Computed values

Formula, Symmetry, System, Method, Result
monoclinic HfO2, P21/c, "Mn on Hf's site, charge -2, spin 5/2, about C1 symmetry, nucleus: O with 2 Hf at 1.98 to 1.99 Å and 1 Mn at 2.24 Å, 2.24 Å from the atom with the most spin", hybrid DFT (HSE06), ¹⁷O isotropic hyperfine coupling constant -6.71 MHz; uniaxial hyperfine constant b of the oxygen-17 nucleus (A∥ = a + 2b) -1.36 MHz; integrated spin magnetization in the atom's Voronoi volume 0.043 electrons; Ns↑ − Ns↓ in the atom's PAW sphere 0.004 electrons; Np↑ − Np↓ in the atom's PAW sphere 0.024 electrons
alpha-quartz SiO2, P3221, "B on Si's site next to interstitial F, charge -1, spin 1/2, about C1 symmetry, nucleus: O with 2 Si at 1.68 to 1.85 Å, 2.01 Å from the atom with the most spin", DD-PBE0 on HSE06 geometries, ¹⁷O isotropic hyperfine coupling constant -16.3 MHz; uniaxial hyperfine constant b of the oxygen-17 nucleus (A∥ = a + 2b) -87.4 MHz; integrated spin magnetization in the atom's Voronoi volume 0.509 electrons